Simulation summary

| crystal | symmetry | system | method | remark | result |
|---|---|---|---|---|---|
| BeLi2SiO4 | C2221, No. 20 | holes | HSE06 with spin–orbit coupling | - | thermopower at 600 K for a doping level of 1e+18 cm⁻³ 756 μV/K; thermopower at 600 K for a doping level of 1e+19 cm⁻³ 558 μV/K; thermopower at 600 K for a doping level of 1e+20 cm⁻³ 364 μV/K; thermopower at 600 K for a doping level of 1e+21 cm⁻³ 197 μV/K |
| MoSr3O6 | C2/m, No. 12 | holes | r2SCAN with spin–orbit coupling | - | thermopower at 600 K for a doping level of 1e+18 cm⁻³ 790 μV/K; thermopower at 600 K for a doping level of 1e+19 cm⁻³ 592 μV/K; thermopower at 600 K for a doping level of 1e+20 cm⁻³ 397 μV/K; thermopower at 600 K for a doping level of 1e+21 cm⁻³ 218 μV/K |
| Nb2O5 | C2, No. 5 | holes | r2SCAN with spin–orbit coupling | - | thermopower at 600 K for a doping level of 1e+18 cm⁻³ 658 μV/K; thermopower at 600 K for a doping level of 1e+19 cm⁻³ 460 μV/K; thermopower at 600 K for a doping level of 1e+20 cm⁻³ 267 μV/K; thermopower at 600 K for a doping level of 1e+21 cm⁻³ 114 μV/K |
| rosiaite (PbSb2O6) | - | electrons | HSE06 with spin–orbit coupling | - | thermopower at 600 K for a doping level of 1e+18 cm⁻³ -470 μV/K; thermopower at 600 K for a doping level of 1e+19 cm⁻³ -275 μV/K; thermopower at 600 K for a doping level of 1e+20 cm⁻³ -109 μV/K |
| Ba2MgTeO6 | Fm-3m | holes | r2SCAN with spin–orbit coupling | - | thermopower at 600 K for a doping level of 1e+18 cm⁻³ 813 μV/K; thermopower at 600 K for a doping level of 1e+19 cm⁻³ 615 μV/K; thermopower at 600 K for a doping level of 1e+20 cm⁻³ 417 μV/K; thermopower at 600 K for a doping level of 1e+21 cm⁻³ 220 μV/K |
| IrP2 | P21/c | holes | r2SCAN with spin–orbit coupling | The undoped crystal's own electrons and holes change the coefficient by 10 μV/K or more up to 10¹⁹ per cm³ at 900 K, and the second set's often at heavier doping and lower temperature too. Those values hang on the gap, and on giving electrons and holes the same relaxation time. r2SCAN usually makes a gap too narrow. HSE06 gives these bands a gap of 1.17 eV | thermopower at 600 K for a doping level of 1e+18 cm⁻³ 624 μV/K; thermopower at 600 K for a doping level of 1e+19 cm⁻³ 432 μV/K; thermopower at 600 K for a doping level of 1e+20 cm⁻³ 250 μV/K; thermopower at 600 K for a doping level of 1e+21 cm⁻³ 104 μV/K |
| anatase TiO2 | - | holes | HSE06 with spin–orbit coupling | - | thermopower at 600 K for a doping level of 1e+18 cm⁻³ 783 μV/K; thermopower at 600 K for a doping level of 1e+19 cm⁻³ 585 μV/K; thermopower at 600 K for a doping level of 1e+20 cm⁻³ 389 μV/K; thermopower at 600 K for a doping level of 1e+21 cm⁻³ 207 μV/K |
| kesterite SnMgCu2Se4 | - | electrons | HSE06 with spin–orbit coupling | - | thermopower at 600 K for a doping level of 1e+18 cm⁻³ -338 μV/K; thermopower at 600 K for a doping level of 1e+19 cm⁻³ -166 μV/K; thermopower at 600 K for a doping level of 1e+20 cm⁻³ -99 μV/K |
| La3Si2O8Cl | C2/c, No. 15 | holes | r2SCAN with spin–orbit coupling | The holes are so heavy that they may hop rather than move in bands, which the calculation assumes | thermopower at 600 K for a doping level of 1e+18 cm⁻³ 788 μV/K; thermopower at 600 K for a doping level of 1e+19 cm⁻³ 589 μV/K; thermopower at 600 K for a doping level of 1e+20 cm⁻³ 391 μV/K; thermopower at 600 K for a doping level of 1e+21 cm⁻³ 193 μV/K |
| Cu2Sr4O7 | P21/c, No. 14 | electrons | r2SCAN with spin–orbit coupling | The undoped crystal's own electrons and holes change the coefficient by 10 μV/K or more up to 10¹⁹ per cm³ at 900 K, and the second set's often at heavier doping and lower temperature too. Those values hang on the gap, and on giving electrons and holes the same relaxation time. r2SCAN usually makes a gap too narrow. HSE06 gives these bands a gap of 2.18 eV | thermopower at 600 K for a doping level of 1e+18 cm⁻³ -742 μV/K; thermopower at 600 K for a doping level of 1e+19 cm⁻³ -546 μV/K; thermopower at 600 K for a doping level of 1e+20 cm⁻³ -347 μV/K; thermopower at 600 K for a doping level of 1e+21 cm⁻³ -150 μV/K |
| CaSnN2 | R-3m | holes | HSE06 with spin–orbit coupling | - | thermopower at 600 K for a doping level of 1e+18 cm⁻³ 770 μV/K; thermopower at 600 K for a doping level of 1e+19 cm⁻³ 572 μV/K; thermopower at 600 K for a doping level of 1e+20 cm⁻³ 375 μV/K; thermopower at 600 K for a doping level of 1e+21 cm⁻³ 189 μV/K |
| K2GeAs2 | Ibam, No. 72 | holes | HSE06 with spin–orbit coupling | - | thermopower at 600 K for a doping level of 1e+18 cm⁻³ 676 μV/K; thermopower at 600 K for a doping level of 1e+19 cm⁻³ 478 μV/K; thermopower at 600 K for a doping level of 1e+20 cm⁻³ 285 μV/K; thermopower at 600 K for a doping level of 1e+21 cm⁻³ 118 μV/K |
| ZnCa2O3 | Immm, No. 71 | electrons | r2SCAN with spin–orbit coupling | - | thermopower at 600 K for a doping level of 1e+18 cm⁻³ -461 μV/K; thermopower at 600 K for a doping level of 1e+19 cm⁻³ -267 μV/K; thermopower at 600 K for a doping level of 1e+20 cm⁻³ -103 μV/K |
| V2O5 | Cmcm | holes | r2SCAN with spin–orbit coupling | The holes are so heavy that they may hop rather than move in bands, which the calculation assumes | thermopower at 600 K for a doping level of 1e+18 cm⁻³ 852 μV/K; thermopower at 600 K for a doping level of 1e+19 cm⁻³ 653 μV/K; thermopower at 600 K for a doping level of 1e+20 cm⁻³ 455 μV/K; thermopower at 600 K for a doping level of 1e+21 cm⁻³ 255 μV/K |
| NbTe4 | P4/mcc, No. 124 | electrons | r2SCAN with spin–orbit coupling | The undoped crystal's own electrons and holes change the coefficient by 10 μV/K or more up to 10²¹ per cm³ at 300 K, up to 10²¹ at 600 K and up to 10²¹ at 900 K, and the second set's often at heavier doping and lower temperature too. Those values hang on the overlap, and on giving electrons and holes the same relaxation time. r2SCAN can close a real gap. HSE06 gives these bands no gap | thermopower at 600 K for a doping level of 1e+18 cm⁻³ -16 μV/K; thermopower at 600 K for a doping level of 1e+19 cm⁻³ -16 μV/K; thermopower at 600 K for a doping level of 1e+20 cm⁻³ -16 μV/K; thermopower at 600 K for a doping level of 1e+21 cm⁻³ -8 μV/K |
| InLiSiO4 | Pnma, No. 62 | holes | r2SCAN with spin–orbit coupling | - | thermopower at 600 K for a doping level of 1e+18 cm⁻³ 809 μV/K; thermopower at 600 K for a doping level of 1e+19 cm⁻³ 611 μV/K; thermopower at 600 K for a doping level of 1e+20 cm⁻³ 412 μV/K; thermopower at 600 K for a doping level of 1e+21 cm⁻³ 216 μV/K |
| ZnSr2F6 | Cmce, No. 64 | electrons | r2SCAN with spin–orbit coupling | - | thermopower at 600 K for a doping level of 1e+18 cm⁻³ -526 μV/K; thermopower at 600 K for a doping level of 1e+19 cm⁻³ -329 μV/K; thermopower at 600 K for a doping level of 1e+20 cm⁻³ -149 μV/K; thermopower at 600 K for a doping level of 1e+21 cm⁻³ -41 μV/K |
| YF3 | P-3c1, No. 165 | holes | HSE06 with spin–orbit coupling | - | thermopower at 600 K for a doping level of 1e+18 cm⁻³ 769 μV/K; thermopower at 600 K for a doping level of 1e+19 cm⁻³ 571 μV/K; thermopower at 600 K for a doping level of 1e+20 cm⁻³ 374 μV/K; thermopower at 600 K for a doping level of 1e+21 cm⁻³ 190 μV/K |
| Ca3P6O6N8 | P-3, No. 147 | holes | HSE06 with spin–orbit coupling | - | thermopower at 600 K for a doping level of 1e+18 cm⁻³ 675 μV/K; thermopower at 600 K for a doping level of 1e+19 cm⁻³ 476 μV/K; thermopower at 600 K for a doping level of 1e+20 cm⁻³ 279 μV/K; thermopower at 600 K for a doping level of 1e+21 cm⁻³ 93 μV/K |
| CaTaO2N | Pmc21 | electrons | HSE06 with spin–orbit coupling | - | thermopower at 600 K for a doping level of 1e+18 cm⁻³ -592 μV/K; thermopower at 600 K for a doping level of 1e+19 cm⁻³ -397 μV/K; thermopower at 600 K for a doping level of 1e+20 cm⁻³ -226 μV/K; thermopower at 600 K for a doping level of 1e+21 cm⁻³ -119 μV/K |
| VNbO5 | P4/nmm, No. 129 | electrons | r2SCAN with spin–orbit coupling | - | thermopower at 600 K for a doping level of 1e+18 cm⁻³ -667 μV/K; thermopower at 600 K for a doping level of 1e+19 cm⁻³ -469 μV/K; thermopower at 600 K for a doping level of 1e+20 cm⁻³ -272 μV/K; thermopower at 600 K for a doping level of 1e+21 cm⁻³ -90 μV/K |
| Sr3TeSe2 | P-3m1, No. 164 | electrons | HSE06 with spin–orbit coupling | - | thermopower at 600 K for a doping level of 1e+18 cm⁻³ -574 μV/K; thermopower at 600 K for a doping level of 1e+19 cm⁻³ -376 μV/K; thermopower at 600 K for a doping level of 1e+20 cm⁻³ -188 μV/K; thermopower at 600 K for a doping level of 1e+21 cm⁻³ -57 μV/K |
| ULa6O12 | R-3, No. 148 | holes | HSE06 with spin–orbit coupling | The holes are so heavy that they may hop rather than move in bands, which the calculation assumes | thermopower at 600 K for a doping level of 1e+18 cm⁻³ 839 μV/K; thermopower at 600 K for a doping level of 1e+19 cm⁻³ 641 μV/K; thermopower at 600 K for a doping level of 1e+20 cm⁻³ 442 μV/K; thermopower at 600 K for a doping level of 1e+21 cm⁻³ 240 μV/K |
| Ba2Lu2O5 | Ima2 | electrons | r2SCAN with spin–orbit coupling | - | thermopower at 600 K for a doping level of 1e+18 cm⁻³ -506 μV/K; thermopower at 600 K for a doping level of 1e+19 cm⁻³ -310 μV/K; thermopower at 600 K for a doping level of 1e+20 cm⁻³ -134 μV/K; thermopower at 600 K for a doping level of 1e+21 cm⁻³ -35 μV/K |